Relaxed structures from a DFT study of Au on Ag's site at the coherent twin boundary on (111) in Ag (Fm-3m)

They can include metastable forms, forms that only their symmetry keeps from distorting, and reference structures, such as a clean host or a free molecule. Many lattices were held, and may come from another functional. Learned potentials proposed many of the starting structures, and made any amorphous part.

A periodic cell with the fault and a point defect at one site (167 Ag and 1 Au atoms), relaxed in r2SCAN:
168
Lattice="8.7106 -5.0291 0 0 10.0582 0 0 0 33.2291" pbc="T T T"
Ag 5.808 -3.353 2.355
Ag 1.452 -0.838 2.354
Ag 4.356 -0.838 2.353
Ag 7.259 -0.837 2.353
Ag 0 1.677 2.354
Ag 2.902 1.676 2.355
Ag 5.807 1.676 2.353
Ag 1.452 4.192 2.353
Ag 4.355 4.191 2.353
Ag 7.259 4.191 2.354
Ag 0 6.707 2.355
Ag 2.904 6.705 2.353
Ag 7.258 -4.19 4.724
Ag 2.908 -1.679 4.722
Ag 5.809 -1.677 4.726
Ag 1.453 0.839 4.724
Ag 4.354 0.837 4.726
Ag 7.258 0.84 4.726
Ag 0 3.357 4.722
Ag 2.902 3.353 4.726
Ag 5.803 3.35 4.722
Ag 1.453 5.869 4.726
Ag 4.356 5.866 4.726
Ag 0 8.381 4.724
Ag 4.356 -2.515 7.103
Ag 7.259 -2.512 7.103
Au 0 0 7.103
Ag 2.906 -0.001 7.103
Ag 5.807 0 7.103
Ag 1.452 2.517 7.103
Ag 4.355 2.514 7.103
Ag 7.257 2.513 7.103
Ag 0 5.03 7.103
Ag 2.904 5.029 7.103
Ag 5.805 5.028 7.103
Ag 1.454 7.543 7.103
Ag 7.258 -4.19 9.481
Ag 2.908 -1.679 9.483
Ag 5.809 -1.677 9.479
Ag 1.453 0.839 9.481
Ag 4.354 0.837 9.479
Ag 7.258 0.84 9.479
Ag 0 3.357 9.483
Ag 2.902 3.353 9.479
Ag 5.803 3.35 9.483
Ag 1.453 5.869 9.479
Ag 4.356 5.866 9.479
Ag 0 8.381 9.481
Ag 5.808 -3.353 11.85
Ag 2.902 1.676 11.85
Ag 0 6.707 11.85
Ag 1.452 -0.838 11.851
Ag 4.356 -0.838 11.852
Ag 7.259 -0.837 11.852
Ag 0 1.677 11.851
Ag 5.807 1.676 11.852
Ag 1.452 4.192 11.852
Ag 4.355 4.191 11.852
Ag 7.259 4.191 11.851
Ag 2.904 6.705 11.852
Ag 4.356 -2.515 14.224
Ag 7.259 -2.515 14.224
Ag 0 0 14.224
Ag 2.904 0 14.224
Ag 5.807 0 14.224
Ag 1.452 2.515 14.224
Ag 4.355 2.514 14.224
Ag 7.259 2.515 14.224
Ag 0 5.03 14.224
Ag 2.904 5.029 14.224
Ag 5.807 5.029 14.224
Ag 1.452 7.544 14.224
Ag 7.259 -4.191 16.596
Ag 2.903 -1.676 16.596
Ag 5.807 -1.676 16.596
Ag 1.452 0.838 16.596
Ag 4.355 0.838 16.596
Ag 7.259 0.838 16.596
Ag 0 3.353 16.596
Ag 2.903 3.353 16.596
Ag 5.807 3.353 16.596
Ag 1.452 5.867 16.596
Ag 4.355 5.867 16.596
Ag 0 8.382 16.596
Ag 5.807 -3.353 18.969
Ag 1.452 -0.838 18.969
Ag 4.355 -0.838 18.969
Ag 7.259 -0.838 18.969
Ag 0 1.676 18.969
Ag 2.904 1.676 18.969
Ag 5.807 1.676 18.969
Ag 1.452 4.191 18.969
Ag 4.355 4.191 18.969
Ag 7.259 4.191 18.969
Ag 0 6.705 18.969
Ag 2.904 6.705 18.969
Ag 4.355 -2.515 21.341
Ag 7.259 -2.515 21.341
Ag 0 0 21.341
Ag 2.904 0 21.341
Ag 5.807 0 21.341
Ag 1.452 2.515 21.341
Ag 4.355 2.515 21.341
Ag 7.259 2.514 21.341
Ag 0 5.029 21.341
Ag 2.904 5.029 21.341
Ag 5.807 5.029 21.341
Ag 1.452 7.544 21.341
Ag 7.259 -4.191 23.717
Ag 2.904 -1.676 23.717
Ag 5.807 -1.676 23.717
Ag 1.452 0.838 23.717
Ag 4.355 0.838 23.717
Ag 7.259 0.838 23.717
Ag 0 3.353 23.717
Ag 2.904 3.353 23.717
Ag 5.807 3.353 23.717
Ag 1.452 5.867 23.717
Ag 4.355 5.867 23.717
Ag 0 8.382 23.717
Ag 4.355 -2.515 26.093
Ag 7.259 -2.515 26.093
Ag 0 0 26.093
Ag 2.904 0 26.093
Ag 5.807 0 26.093
Ag 1.452 2.515 26.093
Ag 4.355 2.515 26.093
Ag 7.259 2.514 26.093
Ag 0 5.029 26.093
Ag 2.904 5.029 26.093
Ag 5.807 5.029 26.093
Ag 1.452 7.544 26.093
Ag 5.807 -3.353 28.465
Ag 1.452 -0.838 28.465
Ag 4.355 -0.838 28.465
Ag 7.259 -0.838 28.465
Ag 0 1.676 28.465
Ag 2.904 1.676 28.465
Ag 5.807 1.676 28.465
Ag 1.452 4.191 28.465
Ag 4.355 4.191 28.465
Ag 7.259 4.191 28.465
Ag 0 6.705 28.465
Ag 2.904 6.705 28.465
Ag 7.259 -4.191 30.838
Ag 2.903 -1.676 30.838
Ag 5.807 -1.676 30.838
Ag 1.452 0.838 30.838
Ag 4.355 0.838 30.838
Ag 7.259 0.838 30.838
Ag 0 3.353 30.838
Ag 2.903 3.353 30.838
Ag 5.807 3.353 30.838
Ag 1.452 5.867 30.838
Ag 4.355 5.867 30.838
Ag 0 8.382 30.838
Ag 4.356 -2.515 33.211
Ag 7.259 -2.515 33.21
Ag 0 0 33.21
Ag 2.904 0 33.21
Ag 5.807 0 33.21
Ag 1.452 2.515 33.21
Ag 4.355 2.514 33.211
Ag 7.259 2.515 33.21
Ag 0 5.03 33.211
Ag 2.904 5.029 33.21
Ag 5.807 5.029 33.21
Ag 1.452 7.544 33.21

A periodic cell with the fault and a point defect at one site (167 Ag and 1 Au atoms), relaxed in r2SCAN:
168
Lattice="8.7106 -5.0291 0 0 10.0582 0 0 0 33.2291" pbc="T T T"
Ag 5.808 -3.354 2.354
Ag 1.452 -0.839 2.352
Ag 4.359 -0.84 2.351
Ag 7.261 -0.838 2.354
Ag -0.001 1.677 2.352
Ag 2.904 1.677 2.352
Ag 5.806 1.675 2.354
Ag 1.452 4.195 2.351
Ag 4.354 4.191 2.354
Ag 7.255 4.189 2.351
Ag -0.001 6.707 2.354
Ag 2.904 6.707 2.354
Ag 5.807 -1.676 4.726
Ag 8.71 -1.674 4.726
Au 1.452 0.838 4.725
Ag 4.357 0.838 4.726
Ag 7.259 0.838 4.726
Ag 2.905 3.355 4.726
Ag 5.807 3.353 4.726
Ag 8.71 3.351 4.726
Ag 1.452 5.867 4.726
Ag 4.355 5.867 4.726
Ag 7.257 5.867 4.726
Ag 2.905 8.38 4.726
Ag 4.354 -2.514 7.103
Ag 7.255 -2.512 7.106
Ag 0 0 7.105
Ag 2.904 0 7.105
Ag 5.806 0.001 7.103
Ag 1.452 2.515 7.105
Ag 4.359 2.517 7.106
Ag 7.26 2.515 7.103
Ag 0 5.028 7.103
Ag 2.904 5.028 7.103
Ag 5.808 5.03 7.103
Ag 1.452 7.539 7.106
Ag 7.26 -4.191 9.478
Ag 2.903 -1.676 9.478
Ag 5.807 -1.676 9.48
Ag 1.452 0.838 9.48
Ag 4.355 0.838 9.478
Ag 7.259 0.838 9.479
Ag 0 3.352 9.478
Ag 2.903 3.352 9.478
Ag 5.808 3.353 9.48
Ag 1.452 5.867 9.48
Ag 4.355 5.867 9.479
Ag 0 8.383 9.478
Ag 5.807 -3.353 11.851
Ag 1.452 -0.838 11.852
Ag 4.355 -0.838 11.851
Ag 7.259 -0.838 11.851
Ag 0 1.676 11.852
Ag 2.904 1.676 11.852
Ag 5.807 1.676 11.851
Ag 1.452 4.191 11.851
Ag 4.355 4.191 11.851
Ag 7.259 4.191 11.851
Ag 0 6.706 11.851
Ag 2.904 6.706 11.851
Ag 4.355 -2.515 14.224
Ag 7.259 -2.515 14.224
Ag 0 0 14.224
Ag 2.904 0 14.224
Ag 5.807 0 14.224
Ag 1.452 2.515 14.224
Ag 4.355 2.515 14.224
Ag 7.259 2.514 14.224
Ag 0 5.029 14.224
Ag 2.904 5.029 14.224
Ag 5.807 5.029 14.224
Ag 1.452 7.544 14.224
Ag 7.259 -4.191 16.596
Ag 2.904 -1.676 16.596
Ag 5.807 -1.676 16.596
Ag 1.452 0.838 16.596
Ag 4.355 0.838 16.596
Ag 7.259 0.838 16.596
Ag 0 3.353 16.596
Ag 2.904 3.353 16.596
Ag 5.807 3.353 16.596
Ag 1.452 5.867 16.596
Ag 4.355 5.867 16.596
Ag 0 8.382 16.596
Ag 5.807 -3.353 18.969
Ag 1.452 -0.838 18.969
Ag 4.355 -0.838 18.969
Ag 7.259 -0.838 18.969
Ag 0 1.677 18.969
Ag 2.904 1.677 18.969
Ag 5.807 1.676 18.969
Ag 1.452 4.191 18.969
Ag 4.355 4.191 18.969
Ag 7.259 4.191 18.969
Ag 0 6.705 18.969
Ag 2.904 6.705 18.969
Ag 4.355 -2.514 21.341
Ag 7.259 -2.515 21.341
Ag 0 0 21.341
Ag 2.904 0 21.341
Ag 5.807 0 21.341
Ag 1.452 2.515 21.341
Ag 4.355 2.515 21.341
Ag 7.259 2.515 21.341
Ag 0 5.029 21.341
Ag 2.903 5.029 21.341
Ag 5.807 5.029 21.341
Ag 1.452 7.544 21.341
Ag 7.259 -4.191 23.717
Ag 2.904 -1.676 23.717
Ag 5.807 -1.676 23.717
Ag 1.452 0.838 23.717
Ag 4.355 0.838 23.717
Ag 7.259 0.838 23.717
Ag 0 3.353 23.717
Ag 2.904 3.353 23.717
Ag 5.807 3.353 23.717
Ag 1.452 5.867 23.717
Ag 4.355 5.867 23.717
Ag 0 8.382 23.717
Ag 4.355 -2.515 26.093
Ag 7.259 -2.515 26.093
Ag 0 0 26.093
Ag 2.904 0 26.093
Ag 5.807 0 26.093
Ag 1.452 2.515 26.093
Ag 4.355 2.515 26.093
Ag 7.259 2.515 26.093
Ag 0 5.029 26.093
Ag 2.904 5.029 26.093
Ag 5.807 5.029 26.093
Ag 1.452 7.544 26.093
Ag 5.807 -3.353 28.466
Ag 1.452 -0.838 28.465
Ag 4.355 -0.838 28.466
Ag 7.259 -0.838 28.466
Ag 0 1.676 28.465
Ag 2.904 1.676 28.465
Ag 5.807 1.676 28.466
Ag 1.452 4.191 28.466
Ag 4.355 4.191 28.466
Ag 7.259 4.191 28.466
Ag 0 6.705 28.466
Ag 2.904 6.705 28.466
Ag 7.259 -4.191 30.838
Ag 2.904 -1.676 30.838
Ag 5.808 -1.677 30.839
Ag 1.452 0.838 30.838
Ag 4.355 0.838 30.838
Ag 7.259 0.838 30.838
Ag 0 3.353 30.838
Ag 2.903 3.353 30.838
Ag 5.807 3.352 30.839
Ag 1.452 5.868 30.839
Ag 4.355 5.867 30.838
Ag 0 8.382 30.838
Ag 4.356 -2.515 33.209
Ag 7.26 -2.515 33.212
Ag 0 0 33.211
Ag 2.904 0 33.211
Ag 5.808 0 33.209
Ag 1.452 2.515 33.211
Ag 4.354 2.514 33.212
Ag 7.258 2.514 33.209
Ag 0 5.03 33.209
Ag 2.904 5.03 33.209
Ag 5.806 5.029 33.209
Ag 1.452 7.545 33.212

A periodic cell with the fault and a point defect at one site (167 Ag and 1 Au atoms), relaxed in r2SCAN:
168
Lattice="8.7106 -5.0291 0 0 10.0582 0 0 0 33.2291" pbc="T T T"
Ag 5.807 -3.353 2.354
Ag 8.708 -3.353 2.354
Ag 4.356 -0.84 2.354
Ag 7.259 -0.838 2.354
Au 2.904 1.676 2.354
Ag 5.809 1.676 2.354
Ag 1.451 4.193 2.354
Ag 4.356 4.193 2.354
Ag 7.259 4.191 2.354
Ag 0 6.705 2.354
Ag 2.904 6.705 2.354
Ag 1.451 9.218 2.354
Ag 7.26 -4.19 4.726
Ag 5.805 -1.676 4.726
Ag 8.707 -1.674 4.729
Ag 1.451 0.838 4.728
Ag 4.356 0.838 4.728
Ag 7.258 0.84 4.726
Ag 2.904 3.354 4.728
Ag 5.811 3.355 4.729
Ag 1.451 5.866 4.726
Ag 4.356 5.866 4.726
Ag 0.002 8.382 4.726
Ag 2.904 8.377 4.729
Ag 4.355 -2.515 7.104
Ag 7.258 -2.514 7.104
Ag 0.001 0.001 7.101
Ag 2.904 0 7.103
Ag 5.806 0.001 7.101
Ag 1.452 2.515 7.103
Ag 4.356 2.515 7.103
Ag 7.26 2.515 7.104
Ag -0.001 5.029 7.104
Ag 2.904 5.027 7.101
Ag 5.808 5.029 7.104
Ag 1.452 7.543 7.104
Ag 7.259 -4.191 9.479
Ag 2.904 -1.676 9.479
Ag 5.807 -1.676 9.479
Ag 1.452 0.838 9.479
Ag 4.355 0.838 9.479
Ag 7.259 0.838 9.479
Ag 0 3.353 9.479
Ag 2.904 3.353 9.479
Ag 5.807 3.353 9.479
Ag 1.452 5.867 9.479
Ag 4.355 5.867 9.479
Ag 0 8.382 9.479
Ag 5.807 -3.353 11.851
Ag 1.452 -0.838 11.851
Ag 4.355 -0.838 11.851
Ag 7.259 -0.838 11.851
Ag 0 1.676 11.851
Ag 2.904 1.676 11.851
Ag 5.807 1.676 11.851
Ag 1.452 4.191 11.851
Ag 4.355 4.191 11.851
Ag 7.259 4.191 11.851
Ag 0 6.705 11.851
Ag 2.904 6.706 11.851
Ag 4.355 -2.515 14.224
Ag 7.259 -2.515 14.224
Ag 0 0 14.224
Ag 2.904 0 14.224
Ag 5.807 0 14.224
Ag 1.452 2.515 14.224
Ag 4.355 2.515 14.224
Ag 7.259 2.515 14.224
Ag 0 5.029 14.224
Ag 2.904 5.029 14.224
Ag 5.807 5.029 14.224
Ag 1.452 7.544 14.224
Ag 7.259 -4.191 16.596
Ag 2.904 -1.676 16.596
Ag 5.807 -1.676 16.596
Ag 1.452 0.838 16.596
Ag 4.355 0.838 16.596
Ag 7.259 0.838 16.596
Ag 0 3.353 16.596
Ag 2.904 3.353 16.596
Ag 5.807 3.353 16.596
Ag 1.452 5.867 16.596
Ag 4.355 5.867 16.596
Ag 0 8.382 16.596
Ag 5.807 -3.353 18.969
Ag 1.452 -0.838 18.969
Ag 4.355 -0.838 18.969
Ag 7.259 -0.838 18.969
Ag 0 1.676 18.969
Ag 2.904 1.676 18.969
Ag 5.807 1.676 18.969
Ag 1.452 4.191 18.969
Ag 4.355 4.191 18.969
Ag 7.259 4.191 18.969
Ag 0 6.705 18.969
Ag 2.904 6.705 18.969
Ag 4.355 -2.515 21.34
Ag 7.259 -2.515 21.34
Ag 0 0 21.34
Ag 2.904 0 21.341
Ag 5.807 0 21.34
Ag 1.452 2.515 21.341
Ag 4.356 2.515 21.341
Ag 7.259 2.515 21.34
Ag 0 5.029 21.34
Ag 2.904 5.029 21.34
Ag 5.807 5.029 21.34
Ag 1.452 7.544 21.34
Ag 7.259 -4.191 23.717
Ag 2.904 -1.676 23.717
Ag 5.807 -1.676 23.717
Ag 1.452 0.838 23.717
Ag 4.355 0.838 23.717
Ag 7.259 0.838 23.717
Ag 0 3.353 23.717
Ag 2.904 3.353 23.717
Ag 5.807 3.353 23.717
Ag 1.452 5.867 23.717
Ag 4.355 5.867 23.717
Ag 0 8.382 23.717
Ag 4.355 -2.515 26.093
Ag 7.259 -2.515 26.093
Ag 0 0 26.093
Ag 2.904 0 26.093
Ag 5.807 0 26.093
Ag 1.452 2.515 26.093
Ag 4.355 2.515 26.093
Ag 7.259 2.514 26.093
Ag 0 5.029 26.093
Ag 2.904 5.029 26.093
Ag 5.807 5.029 26.093
Ag 1.452 7.544 26.093
Ag 5.807 -3.353 28.466
Ag 1.452 -0.838 28.466
Ag 4.355 -0.838 28.466
Ag 7.259 -0.839 28.466
Ag 0 1.676 28.466
Ag 2.904 1.676 28.465
Ag 5.807 1.676 28.466
Ag 1.452 4.191 28.466
Ag 4.355 4.191 28.466
Ag 7.258 4.191 28.466
Ag 0 6.705 28.466
Ag 2.904 6.706 28.466
Ag 7.258 -4.191 30.837
Ag 2.904 -1.675 30.84
Ag 5.808 -1.677 30.837
Ag 1.452 0.838 30.839
Ag 4.355 0.838 30.839
Ag 7.26 0.838 30.837
Ag 0.001 3.352 30.84
Ag 2.904 3.353 30.839
Ag 5.806 3.352 30.84
Ag 1.452 5.868 30.837
Ag 4.355 5.868 30.837
Ag -0.001 8.381 30.837
Ag 4.356 -2.513 33.21
Ag 7.26 -2.516 33.21
Ag 2.904 -0.001 33.209
Ag 5.811 -0.002 33.207
Ag 1.451 2.515 33.209
Ag 4.356 2.515 33.209
Ag 7.258 2.513 33.21
Ag 0.002 5.029 33.21
Ag 2.904 5.034 33.207
Ag 5.805 5.029 33.21
Ag 8.707 5.027 33.207
Ag 1.451 7.545 33.21

A periodic cell with the fault and a point defect at one site (167 Ag and 1 Au atoms), relaxed in r2SCAN:
168
Lattice="8.7106 -5.0291 0 0 10.0582 0 0 0 33.2291" pbc="T T T"
Ag 5.803 -3.351 2.357
Ag 1.453 -0.839 2.356
Ag 4.354 -0.837 2.354
Ag 7.258 -0.84 2.354
Ag 0 1.677 2.356
Ag 2.907 1.679 2.357
Ag 5.809 1.676 2.354
Ag 1.453 4.189 2.354
Ag 4.356 4.192 2.354
Ag 7.258 4.19 2.356
Ag 0 6.701 2.357
Ag 2.902 6.706 2.354
Ag 7.259 -4.191 4.726
Ag 2.902 -1.676 4.725
Ag 5.807 -1.676 4.727
Ag 1.452 0.838 4.726
Ag 4.356 0.838 4.727
Ag 7.259 0.837 4.727
Ag 0 3.351 4.725
Ag 2.904 3.353 4.727
Ag 5.809 3.354 4.725
Ag 1.452 5.867 4.727
Ag 4.355 5.868 4.727
Ag 0 8.382 4.726
Ag 4.355 -2.514 7.102
Ag 7.259 -2.515 7.103
Ag 0 0 7.103
Ag 2.903 0 7.103
Ag 5.807 0 7.103
Ag 1.452 2.514 7.103
Ag 4.356 2.515 7.102
Ag 7.259 2.515 7.103
Ag 0 5.028 7.102
Ag 2.904 5.029 7.103
Ag 5.807 5.029 7.103
Ag 1.452 7.544 7.103
Ag 7.259 -4.191 9.479
Ag 2.903 -1.676 9.479
Ag 5.807 -1.676 9.479
Ag 1.452 0.838 9.479
Ag 4.355 0.838 9.479
Ag 7.259 0.838 9.479
Ag 0 3.352 9.479
Ag 2.904 3.353 9.479
Ag 5.807 3.353 9.479
Ag 1.452 5.867 9.479
Ag 4.355 5.867 9.479
Ag 0 8.381 9.479
Ag 5.807 -3.353 11.851
Ag 1.452 -0.838 11.851
Ag 4.355 -0.838 11.851
Ag 7.259 -0.838 11.851
Ag 0 1.676 11.851
Ag 2.904 1.676 11.851
Ag 5.807 1.676 11.851
Ag 1.452 4.191 11.851
Ag 4.355 4.191 11.851
Ag 7.259 4.191 11.851
Ag 0 6.705 11.851
Ag 2.904 6.705 11.851
Ag 4.355 -2.515 14.224
Ag 7.259 -2.514 14.224
Ag 0 0 14.224
Ag 2.904 0 14.224
Ag 5.807 0 14.224
Ag 1.452 2.515 14.224
Ag 4.355 2.515 14.224
Ag 7.259 2.514 14.224
Ag 0 5.029 14.224
Ag 2.904 5.029 14.224
Ag 5.807 5.029 14.224
Ag 1.452 7.544 14.224
Ag 7.259 -4.191 16.596
Ag 2.904 -1.676 16.596
Ag 5.807 -1.676 16.596
Ag 1.452 0.838 16.596
Ag 4.355 0.838 16.596
Ag 7.259 0.838 16.596
Ag 0 3.353 16.596
Ag 2.904 3.353 16.596
Ag 5.807 3.353 16.596
Ag 1.452 5.867 16.596
Ag 4.355 5.867 16.596
Ag 0 8.382 16.596
Ag 5.807 -3.353 18.969
Ag 1.452 -0.838 18.969
Ag 4.355 -0.838 18.969
Ag 7.259 -0.838 18.969
Ag 0 1.677 18.969
Ag 2.903 1.676 18.969
Ag 5.807 1.676 18.969
Ag 1.452 4.191 18.969
Ag 4.355 4.191 18.969
Ag 7.259 4.191 18.969
Ag 0 6.706 18.969
Ag 2.904 6.705 18.969
Ag 4.355 -2.515 21.341
Ag 7.259 -2.515 21.341
Ag 0 0 21.34
Ag 2.904 0 21.341
Ag 5.807 0 21.34
Ag 1.452 2.515 21.341
Ag 4.355 2.515 21.341
Ag 7.259 2.515 21.341
Ag 0 5.029 21.341
Ag 2.904 5.029 21.34
Ag 5.807 5.029 21.341
Ag 1.452 7.544 21.341
Ag 7.259 -4.191 23.717
Ag 2.904 -1.676 23.717
Ag 5.807 -1.676 23.717
Ag 1.452 0.838 23.717
Ag 4.355 0.838 23.717
Ag 7.259 0.838 23.717
Ag 0 3.353 23.717
Ag 2.903 3.353 23.717
Ag 5.807 3.353 23.717
Ag 1.452 5.867 23.717
Ag 4.355 5.867 23.717
Ag 0 8.382 23.717
Ag 4.356 -2.515 26.094
Ag 7.259 -2.515 26.093
Ag 0 0 26.093
Ag 2.903 0 26.093
Ag 5.807 0 26.093
Ag 1.452 2.515 26.093
Ag 4.355 2.514 26.094
Ag 7.259 2.515 26.093
Ag 0 5.03 26.094
Ag 2.904 5.029 26.093
Ag 5.807 5.029 26.093
Ag 1.452 7.544 26.093
Ag 5.809 -3.354 28.467
Ag 1.452 -0.838 28.466
Ag 4.356 -0.838 28.465
Ag 7.259 -0.837 28.465
Ag 0 1.677 28.466
Ag 2.902 1.676 28.467
Ag 5.807 1.676 28.465
Ag 1.452 4.192 28.465
Ag 4.355 4.191 28.465
Ag 7.259 4.191 28.466
Ag 0 6.707 28.467
Ag 2.904 6.705 28.465
Ag 7.258 -4.19 30.837
Ag 2.907 -1.679 30.835
Ag 5.809 -1.676 30.838
Ag 1.453 0.839 30.837
Ag 4.354 0.837 30.838
Ag 7.258 0.84 30.838
Ag 0 3.357 30.835
Ag 2.902 3.353 30.838
Ag 5.803 3.351 30.835
Ag 1.453 5.869 30.838
Ag 4.356 5.866 30.838
Ag 0 8.381 30.837
Ag 4.355 -2.515 33.211
Ag 7.258 -2.513 33.211
Au 0 0 33.21
Ag 2.906 0 33.211
Ag 5.807 0 33.211
Ag 1.453 2.516 33.211
Ag 4.355 2.515 33.211
Ag 7.258 2.513 33.211
Ag 0 5.029 33.211
Ag 2.904 5.029 33.211
Ag 5.805 5.029 33.211
Ag 1.453 7.542 33.211
